First-principles data

DFT-HSE06 run on zinc-blende GeSi (space group F-43m), W on Si's site, ordered model, charge -1, 1 unpaired electron (remark: from a small supercell, whose images affect the defect strongly; the force constants are rough) finished: W–Ge bond-stretching stiffness for each of the 4 Ge atoms closest to W = 11.4 eV/Å²